Calculated properties

As1 Co1 Mn1 (P4/nmm, #129), (001)-plane biaxial strain: -1% by PBEsol → out-of-plane strain normal to (001) 0.636 %